Simulation summary

Q: What does r2SCAN meta-GGA give for CeCoAl$_4$ (Cmcm) (remark: doubtful: it includes the strain energy of another functional's geometry)?
A: The formation energy is -0.48 eV per atom.

Q: What does GGA-PBEsol give for PbHg3SSe3 (P3m1) (-3% biaxial strain in the (0001) plane)?
A: The energy relative to the unstrained cell is 12.29 meV/atom and the mean in-plane stress, positive in tension is -2.199 GPa.

Q: What does r2SCAN meta-GGA give for NaCl-type InTe?
A: The bulk modulus is 47 GPa.
In experiments on InTe (Fm-3m), the bulk modulus is 69.7 GPa (6-coordinate).

Q: What does HSE06 hybrid DFT give for LuScCu$_2$O$_2$Se$_2$ (P4mm) (-4.5% [110] uniaxial strain, lateral dimensions fixed)?
A: The calculated band gap is 2.39 eV.